Computed values

Crystal; Symmetry; Method; Pressure coefficient dω/dp of the highest optical phonon [cm-1/GPa]; γi of the highest-frequency mode; Minimum Grüneisen coefficient of vibrational modes with wavenumbers of at least 50 cm-1; Bulk modulus B [GPa]
Cd₂SeS; #115; r²SCAN+rVV10; 6.2; 1.43; 1.1; 58
YBiO₃; #62; DFT-r2SCAN; 4.8; 1.06; -0.4; 122
WMoS4; Cmm2; r²SCAN+rVV10; 1.8; 0.14; -0.1; 37
Bi₂Nb₃S₆; #193; DFT-r2SCAN; 5.0; 0.85; 0.22; 73
orthorhombic Ti₃Sn; -; DFT-r2SCAN; 4.4; 1.86; 0.5; 109
Sc₆Rh₇Al₁₆; #225; DFT-r2SCAN; 4.7; 1.68; 0.9; 138
trippkeite copper(II) metaarsenite; -; DFT-r2SCAN; 3.6; 0.14; -1.5; 30
SrZnPF; #129; DFT-r2SCAN; 4.8; 0.92; 0.92; 65
ScHf₅N₆; #12; DFT-r2SCAN; 3.4; 1.72; 1.4; 270
chalcopyrite InGaAs₂; -; r²SCAN+rVV10; 6.2; 1.59; -1.6; 67
CsCl-type MgPd; #221; DFT-r2SCAN; 4.5; 1.91; 1.91; 104
InAsS; #11; r²SCAN+rVV10; 2.4; 0.48; -0.2; 59